mercury(II) oxide (HgO) (space group Cmcm); rev-vdW-DF2; density 10.08 g/cc; energy above the lowest-energy combination of other phases 43 meV/atom; vs experiment: HgO (montroydite, orthorhombic, Pnma): density = 11.14 g/cm³